Hf9Mo4Co (space group P63/mmc) / DFT (r2SCAN) / Hf 5d partial density of states at the Fermi level per eV per Hf atom 0.69 / Mo 4d partial density of states at the Fermi level per eV per Mo atom 0.80 / Co 3d partial density of states at the Fermi level per eV per Co atom 0.58
RhPd12Au3 (space group P4/mmm, tetragonal) / DFT (r2SCAN) / shortest Pd–Pd distance 2.74 Å / NN Rh–Pd separation 2.74 Å / NN Pd–Au separation 2.79 Å
RuPd2Al3 (space group P4/mmm, tetragonal) / DFT (r2SCAN) / colour parameter L* 78 / color coordinate a* -2 / CIE b* 16 / chroma in the CIE L*a*b* colour space 16
K6NpO6 (space group R-3) / r2SCAN+U / mean atoms-in-molecules (AIM) charge on K 0.81 e / mean atoms-in-molecules (AIM) charge on Np 2.74 e / mean atoms-in-molecules (AIM) charge on O -1.27 e
alpha-Sn (space group Fd-3m, cubic) / DFT (r2SCAN) / ε_2^inter(3 eV) 19 / ε_2^inter(5 eV) 6.2
FeRu2Ir3 (space group P2_1/m, monoclinic) / DFT (r2SCAN) / Fe 3d partial density of states at the Fermi level per eV per Fe atom 0.74 / Ru 4d partial density of states at the Fermi level per eV per Ru atom 1.11 / Ir 5d partial density of states at the Fermi level per eV per Ir atom 0.77
ZrIr4Zn2Ge (space group P4/mmm, tetragonal) / DFT (r2SCAN) / atomic volume 14.7 Å3/atom
Sc3Pd2Ga (space group P4/mmm, tetragonal) / DFT (r2SCAN) / volume-normalised absorption cross-section of a small spherical particle in water over 400–700 nm 24 μm²/μm³ / volume-normalised absorption cross-section of a small spherical particle in water over 700–1350 nm 7.2 μm²/μm³
Ca3NCl3 (space group P2_1/m, monoclinic) / DFT (r2SCAN) / electron effective mass 0.74 mₑ
Sm2TmIn3Se6 (space group C2/m) / hybrid DFT (HSE06) (remark: 4f levels left out) / computed direct gap E_g^dir 1.61 eV
Pb2Hg4O(NO3)6 (space group Fd-3m, cubic) / DFT (r2SCAN) / energy above the convex hull 0.0 meV per atom / cohesive energy E_c 3.43 eV per atom / density ρ 5.69 g/cm3 / energy of formation including the spin-orbit interaction -0.494 eV per atom
CePt2GeSi (space group P4/nmm, tetragonal) / DFT (r2SCAN) / mean atoms-in-molecules (AIM) charge on Ce 1.64 e / mean atoms-in-molecules (AIM) charge on Pt -1.39 e / mean atoms-in-molecules (AIM) charge on Ge 0.25 e / mean atoms-in-molecules (AIM) charge on Si 0.88 e